Calculated properties

At the PBEsol level, diffusion of the interstitial H along the coincidence interface of Si-terminated CoSi2(111) with Ru(0001) (matched at 7:13 surface cells, rotated by 5.2°, Ru strained by 2% and 2%) (remark: the same calculation in r2SCAN missed its lab check; an idealized interface) shows an Em along [-101] of 0.46 eV, an Em along [1-21] of 0.46 eV, a lowest-direction migration energy relative to bulk of 0.16 eV and a migration barrier in the easiest direction minus the bulk's, plus the segregation energy of -0.60 eV.
At the r²SCAN molecular dynamics level, the recoil ejection of O from the surface of H-terminated Si0.5Ge0.5(100)-(2×1), one H per dimer atom, with added O at 3.3 nm⁻² (T = 0 K, cell area A = 1.22 nm², E_recoil = 12.35 eV, outward and ⊥ surface, O bound to 2 substrate Si atoms, height −1.36 Å relative to the topmost atom, single trajectory) shows a restoring force on O at 4.53 fs of 5.26 eV/Å, a restoring force on O at 9.65 fs of 5.96 eV/Å, a restoring force on O at 14.75 fs of 4.34 eV/Å, a restoring force on O at 22.11 fs of 2.48 eV/Å, a restoring force on O at 30.63 fs of 2.50 eV/Å and a restoring force on O at 42.92 fs of 1.43 eV/Å.